YHf$_2$Al$_4$ (I4/mmm, No. 139) / BEEF-vdW (remark: doubtful: the average over energy may be far from the value at the Fermi level itself, and can even change the other way) / average DOS within approximately ±0.2 eV of the Fermi level: 0.785 states/eV per atom